Computed values

DFT-HSE06 predicts that ordered GaAs₀.₂₅P₀.₇₅ in P4̄3m, No. 215 has a theoretical energy band gap of 2.0 eV. Experiment gives GaAs0.25P0.75 (alloy, F-43m) a band gap of 2.12 eV (300 K, indirect, single-crystal epitaxial film, optical measurement).
MS2 gives VTaC₂ in P4mm, No. 99 a theoretical energy band gap of 0.0 eV.
HSEsol predicts that infinite-layer LaNiO₂ has a theoretical energy band gap of 0.0 eV.
DFT-PBEsol gives HgO2 in Pa-3 (at 15 GPa) a theoretical energy band gap of 0.0 eV.